Simulation summary

[r2SCAN] interstitial O near the interface of monoclinic HfO2(001) on amorphous SiO2, 0.1 Å into the monoclinic HfO2 from interface 1, bonded to 1 O at charge +2, bonded to 2 Si at charge -2, Fermi level at the VBM of monoclinic HfO2, against O2 molecules (remark: one site in one model; includes a wider rearrangement of the stack; the defect moves or rebonds away from this site; not converged with the cell's size; not checked against measurements): E_f (q = 0) = 0.99 eV
[PBEsol ΔSCF on r²SCAN+rVV10 geometries] bare β-Si3N4(0001), F atom (bonded to Si of the surface; F-surface Si 1.58 Å; one of 2 alike) of the adsorbed product of the step WF5* → WF4* + F* (earlier: WF6 dissociates at its bond to F), coverage 0.67 per nm² (remark: its lab check passed, but had no case like this; the surface is metastable, as it has a lower form; the product may have lower forms): F 1s BE (vs. E_vac of the adsorbate-free surface, one-point calibration to experiment) = 691.55 eV
[r²SCAN on HSE06 geometries] 4H-silicon carbide, S–S defect pair (S_C–S_C), 4H polytype, charge +1, spin 1/2, on the hexagonal site of C and the quasi-cubic site of C, about Cs symmetry: summed spin population Σρ(C) = 0.30 electrons, summed spin population Σρ(S) = 0.02 electrons, summed spin population Σρ(Si) = 0.68 electrons
[PBEsol] a 5-atom Bi cluster on W(110), with half a layer of O in threefold hollows (2×1), unreacted with the surface (remark: the same calculation in r2SCAN+rVV10 missed its lab check; the flat form isn't level): E(heaped or upright) − E(flat-lying) = 0.10 eV
[r²SCAN+rVV10//rev-vdW-DF2] dissociation of adsorbed Ti(CH3)Cl2 into adsorbed Ti(CH3)Cl and Cl on Si/Ti-terminated C54 TiSi2(131) (a < b < c setting) (remark: this method puts whole depositions too far uphill): ΔE_rxn (species adsorbed separately) = -0.07 eV
[LAK ΔSCF on r²SCAN geometries] a-GaZnO (Ga:Zn = 1:5), Ga atom (neighbours O at 1.82, 1.84, 1.84 and 1.85 Å; nearest metal Zn at 3.05 Å), defect-free, quenched sample 3 (remark: not checked against measurements; a learned potential made the glass): XPS chemical shift ΔE_b of the Ga 2p level relative to its mean in the defect-free film = 0.18 eV
[PBEsol] a-InGaZnO4 surface at a coverage of 6.9 OH/nm², band of the O-H stretch of OH bonded to Al (one mode per cell) at the reacting site after the step O-AlMe(OiPr)* + H2O → O-Al(OH)(OiPr)* + CH4 (earlier: AlMe2(OiPr) monomer binds at O-H and loses Me as CH4), 1.2 nm² cell (remark: one small patch, and a learned potential made the glass; the product may have lower forms): average bond length for the stretching mode = 0.966 Å
[r²SCAN ΔSCF on r²SCAN+rVV10 geometries] clean Ta(110), C atom (bonded to H, 2 C and Hf, and to 3 Ta of the surface) of intact adsorbed HfCp(NMe2)3, coverage 0.81 per nm² (remark: its lab check passed, but had no case like this; partly dissociated, with a bond stretched by over 18%): C 1s core-level binding energy relative to E_F (calibrated against one experimental peak) = 285.16 eV
[r²SCAN on HSE06 geometries] hexagonal gallium nitride, substitutional Ag impurity at the Ga site, charge -1, spin 1/2, about C3v symmetry, nucleus: Ga with 4 N at 1.88 to 1.96 Å, 3.87 Å from the atom with the most spin, mean of 6 alike: ⁶⁹Ga quadrupole coupling constant = -17.7 MHz, N↑ − N↓ in the atom's Voronoi cell = -0.001 electrons
[r²SCAN molecular dynamics] fluorinated (-111) surface of monoclinic HfO2 with 18.3 fluorine atoms per square nanometer, one impact of a neutral 75 eV Ar atom, incident along the normal, aimed at a point 0.1 Å from the highest Hf atom, on a line that passes 0.54 Å from F 1.8 Å above the top and 0.10 Å from Hf at the top, slab at 0 K, depths below the host's highest atom, negative above it (remark: one trajectory, not a mean): kinetic energy (KE) of the substrate atoms at a simulation time of 154.3 fs = 13.61 eV, kinetic energy (KE) of the substrate atoms at a simulation time of 488.7 fs = 7.71 eV
[HSE06] alpha-alumina [R-3c, no. 167], Hf–vacancy defect pair (Hf_Al–V_Al), charge 0, spin 1, about C1 symmetry, nucleus: Al with 6 O at 1.82 to 1.98 Å, 1.93 Å from the atom with the most spin, mean of 2 alike (remark: the isotropic part lacks core polarization): ²⁷Al isotropic hyperfine coupling constant = -11.9 MHz, b(²⁷Al) = (A_∥ − A_iso)/2 = 0.63 MHz
[ωB97M-V/C-PCM//B3LYP-D4] reaction of the F⁻ anion with Si(OSiH3)F2–OSiH3 (model compound for SiO2) that cleaves the Si–O linkage in water, 1 further explicit water, etchant at 1 mol/L, associative path (remark: this method missed its lab check; the change with temperature is unreliable; with so few waters the barrier may be far off): per-bond log10 TST rate (rate in s⁻¹) for 1 M etchant at T = 80 °C = 0.4